SnAg2Au (P4/mmm), In_{Ag}, 1 out of 16
functional: PBEsol
electronic density of states near the Fermi level (within about 0.4 eV): 0.315 states/eV per atom

Sn3Ta2SSe9 (P1)
functional: rVV10
remark: doubtful: the average over energy may be far from the value at the Fermi level itself, and can even change the other way
electronic density of states near the Fermi level (within about 0.4 eV): 0.222 states/eV per atom

Pt5Rh6Ta (Cmmm)
functional: r2SCAN+SOC
electronic density of states near the Fermi level (within about 0.4 eV): 1.055 states/eV per atom

IrNi5 (P-62m), neutral Ni-on-Ir antisite, 36-atom cell
functional: r²SCAN
electronic density of states near the Fermi level (within about 0.4 eV): 1.247 states/eV per atom
DOS spin polarization near E_F: -71.15 %
largest single-site spin moment (m_max): 0.911 Bohr magnetons

Ag2CuSnSe4 (I-4)
functional: HSE06
electronic density of states near the Fermi level (within about 0.4 eV): 0.480 states/eV per atom

Sc3RuPd2 (P4/mmm)
functional: r²SCAN
electronic density of states near the Fermi level (within about 0.4 eV): 0.473 states/eV per atom

A15 PdV3 (Pm-3n), Si_{Pd}, 12.5% Si substitution
functional: PBEsol
electronic density of states near the Fermi level (within about 0.4 eV): 1.178 states/eV per atom

Mn6In3GaAl2 (Cm)
functional: r²SCAN
electronic density of states near the Fermi level (within about 0.4 eV): 0.576 states/eV per atom
DOS spin polarization near E_F: -46.31 %
largest single-site spin moment (m_max): 3.650 Bohr magnetons
ΔH_mix relative to Mn3Ga2Al (Cmmm) and Mn3In2Al (Cmmm): 22.33 meV per atom

AlZn2CaSi (I-4m2), Vac_{Ca}^×, calculated in a cell of 25 atoms
functional: MS-B86bl
electronic density of states near the Fermi level (within about 0.4 eV): 0.272 states/eV per atom

V5B2C (I4/mcm), C_{B}^×, calculated in a cell of 32 atoms
functional: PBEsol
electronic density of states near the Fermi level (within about 0.4 eV): 0.435 states/eV per atom

ordered Ta0.75Nb0.25C (Fmm2)
functional: PBEsol
electronic density of states near the Fermi level (within about 0.4 eV): 0.745 states/eV per atom

Ta2CN (Cmc21)
functional: PBEsol
electronic density of states near the Fermi level (within about 0.4 eV): 0.502 states/eV per atom